polar orthorhombic (Pca21) HfO2 with Al on 3.12% of the cation sites, Y on 3.12% of the cation sites and compensating vacancies on 1.56% of the O sites, stress-free, one quasi-random Hf30AlYO63 cell, single domain, axis 1 the long one and 3 along the polarization as counted from fluorite by PBEsol (remark: not checked against measurements) → stiffness tensor element c<sub>11</sub> 345 GPa, stiffness tensor element c<sub>22</sub> 381 GPa, stiffness tensor element c<sub>33</sub> 380 GPa, stiffness tensor element c<sub>23</sub> 127 GPa, stiffness tensor element c<sub>13</sub> 105 GPa, stiffness tensor element c<sub>12</sub> 136 GPa
SiGe cluster model Ge(SiH<sub>3</sub>)<sub>2</sub>(OH)-H undergoing Ge-H oxidation by aqueous HO<sub>2</sub>⁻, 3 additional explicit waters, etchant concentration 1 mol L⁻¹, via a stepwise oxidation mechanism, not the lowest route located by r²SCAN-D4/SMD//B3LYP-D4 (remark: this method missed its lab check; rough, as a constrained structure stands in for a saddle; ωB97M-V's barriers for Ge and SiGe are far above those from measured etch rates) → Gibbs free energy barrier at 25 °C (largest rise from the reactants or any preceding minimum) 72.1 kJ mol⁻¹
gaseous TiCpH, name: (cyclopentadienyl)hydridotitanium by binary-encounter-Bethe (BEB) theory on G0W0 levels//ωB97X-D3(BJ) (remark: not checked against measurements) → total cross section for ionization by electron impact at 50 eV 15.9 Å², total cross section for ionization by electron impact at 70 eV 16.6 Å², total cross section for ionization by electron impact at 100 eV 16.1 Å², total cross section for ionization by electron impact at 200 eV 12.7 Å², total cross section for ionization by electron impact at 500 eV 7.45 Å², total cross section for ionization by electron impact at 1000 eV 4.52 Å²
the reaction CH3CH2OH* → CH3CH2O* + H* on Ru(0001) precovered with 5.9 Cl per nm², 1.02 nm² cell by harmonic transition-state theory on r²SCAN+rVV10//rev-vdW-DF2 (remark: the same calculation in rev-vdW-DF2 missed its lab check on clean surfaces' barriers; any barrier to entering the layer is left out) → log₁₀ of the reaction probability per gas-surface collision at 300 °C, without blocking by the layer -1.7
Si(100)-(2×1), with one H on each dimer atom, etch step (*Si)2(*SiH)Si(NH2) + HCl(g) → (*Si)2SiCl(NH2) + *SiH2 (HCl breaking the Si-Si dimer bond), 1.18 nm² cell by r²SCAN+rVV10 → ΔZPE (separated reactants → TS) -0.01 eV, ZPE correction to ΔE<sub>rxn</sub> (product relative to separated reactants) 0.09 eV
cubic Pt (Fm-3m, no. 225), shear plane (110), shear direction [1-10], remaining stresses zero by RPBE (remark: not checked against measurements; sensitive to the electronic smearing; in r2SCAN an instability sets in before the peak) → critical engineering shear strain at the stress peak 21 %
gaseous SiH2IOCH2CH3 by ωB97X-D3(BJ) → molecular dipole moment 1.74 D
Al<sub>2</sub>O<sub>3</sub> on the As-terminated In<sub>0.5</sub>Ga<sub>0.5</sub>As(001) surface, added F atom (bonded to 2 Al at 1.78 to 2.00 Å with an angle of 110°; 1.4 Å into the amorphous Al2O3 from the interface) at a regular As-As bond with added F (charge -1; 0.2 Å into the In0.5Ga0.5As from the interface) in a stack by HSE06 (remark: one small model of the interface; the alloy is an ordered stand-in; the passivant doesn't stay bonded at the defect) → ground-state F partial charge from intrinsic atomic orbitals -0.51 e